ordered Hf<sub>0.5</sub>Zr<sub>0.5</sub>O<sub>2</sub> (space group Pc, #7), Ga substituting for Hf paired with F substituting for O (Ga<sub>Hf</sub>–F<sub>O</sub>), polar orthorhombic phase, Hf and Zr in alternate (001) planes, charge +1, spin 1/2, on the O site with 2 Hf and 1 Zr at a mean 2.11 Å, about C1 symmetry, nucleus: Zr with 7 O at 2.02 to 2.37 Å, 2.37 Å from the atom with the most spin by DFT-HSE06 (remark: a lower, rearranged state exists) → ⁹¹Zr quadrupole coupling constant C<sub>Q</sub> -45.7 MHz, asymmetry parameter η 0.17, Voronoi spin population of the atom -0.009 electrons, atomic s spin population ρ<sub>s</sub> (PAW sphere) -0.002 electrons, integrated p spin density inside the atomic PAW sphere -0.001 electrons, N<sub>d</sub>↑ − N<sub>d</sub>↓ in the atom's PAW sphere -0.006 electrons
monoclinic ZrO2 (space group P21/c), Ge on Zr's site next to Hf on Zr's site, charge -1, spin 1/2, about C1 symmetry, nucleus: Zr with 7 O at 2.04 to 2.28 Å, 3.65 Å from the atom with the most spin by PBEsol on HSE06 geometries (remark: this charge is never the stable one) → ⁹¹Zr quadrupole coupling constant C<sub>Q</sub> -21.0 MHz, Voronoi spin population of the atom 0.014 electrons